First-principles data

(21-30) hexagonal CaTi2MoN4 surface (P6_3/mmc)
functional: DFT-r2SCAN
surface energy σ: 1.15 J m-2

(11-1) monoclinic Ba4P2S surface (Cc)
functional: r2SCAN+rVV10
remark: may be polar
surface energy σ: 0.74 J m-2

(112) orthorhombic YHf2Re6 surface (Cmcm)
functional: DFT-r2SCAN
surface energy σ: 2.92 J m-2

NaPt3AgB (P6/mmm), (10-10) surface
functional: DFT-r2SCAN
surface energy σ: 1.33 J m-2

Pd3Au6Sn (Cmmm), (131) surface
functional: r2SCAN+rVV10
surface energy σ: 1.43 J m-2

(112) triclinic Bi3V2Br4 surface (P-1)
functional: r2SCAN+rVV10
remark: perhaps lowered by a distortion
surface energy σ: 0.40 J m-2

(21-1) monoclinic Co2Ir3 surface (C2/m)
functional: DFT-r2SCAN
surface energy σ: 2.25 J m-2

TaW2Pd (P42/mmc), (001) surface
functional: DFT-r2SCAN
surface energy σ: 2.74 J m-2

(22-41) hexagonal ErIr2Al3 surface (P6/mmm)
functional: DFT-r2SCAN
surface energy σ: 1.66 J m-2

(110) cubic nitrate of soda surface (P4_332)
functional: r2SCAN+rVV10
surface energy σ: 0.16 J m-2

TlCuZn12S14 (R3), (3-2-18) surface
functional: DFT-r2SCAN
surface energy σ: 0.54 J m-2

(01-12) rhombohedral RbBa6SrBi3Te3 surface (R3)
functional: r2SCAN+rVV10
remark: may be polar
surface energy σ: 0.61 J m-2